Computed values

With HSE06, we obtain for a near-interface Si dangling bond backed by three Si, Al2O3 on Si(001) (0.9 Å into the Si from interface 1, the upper (001) face of Si against Al2O3, total charge +1, reaction: Si-H + H on an anion → bare Si + H2) (remark: one path at one site in one model; this method missed its lab check) an energy of the initial state with respect to a lone neutral dangling bond, a free H2 molecule and a hole at the Si VBM of -1.75 eV.

With HSE06, we obtain for Si DB with Si_2O backbonding near the interface of HfO2/SiO2/Si(001) (0.6 Å into the Si from interface 1, the upper (001) face of Si against SiO2, total charge +1, reaction: Si-H + H on an anion → bare Si + H2) (remark: one path at one site in one model; this method missed its lab check) an energy of the initial state with respect to a lone neutral dangling bond, a free H2 molecule and a hole at the Si VBM of -0.43 eV, an energy at the top of the reaction barrier, taking an isolated uncharged dangling bond plus free H2 plus a hole at the silicon valence-band top as zero of -0.15 eV and an E_final − [E(isolated DB⁰) + E(H2, gas) + E(h⁺ at Si VBM)] of -0.34 eV.

Calculations on a near-interface Si dangling bond backed by three Si, SiO2 on Si(001) (0.7 Å into the Si from interface 2, total charge +1, reaction: Si-H + H in a bond of the channel → bare Si + H2) with r2SCAN (remark: one path at one site in one model; the reactants have a lower arrangement; the same calculation in HSE06 missed its lab check) yield an energy of the initial state with respect to a lone neutral dangling bond, a free H2 molecule and a hole at the Si VBM of 0.04 eV.